First-principles data

Crystal	Symmetry	Case	Theory	Surface energy [J/m2]
GdY2Ni9(01-12) slab	No. 166	-	r2SCAN meta-GGA	1.81
RbHfSe2(10-10) slab	No. 164	-	r2SCAN+rVV10	0.47
GaSnBi	I4mm	(105) surface	r2SCAN+rVV10	0.48
MnFe6Si(100) slab	No. 65	-	r2SCAN meta-GGA	2.31